compound  space group  case  theory  cell volume per atom [Å³ per atom]
NdMgPO  No. 166  +0.8% (112̄0) biaxial strain  PBEsol  18.4
HfTiNi₂Si₂  No. 160  -  TM  14.8
PbSn₂ZnS₄  No. 99  -  PBEsol  22.7
Pt₅Cu₃  No. 123  -  r2SCAN  13.9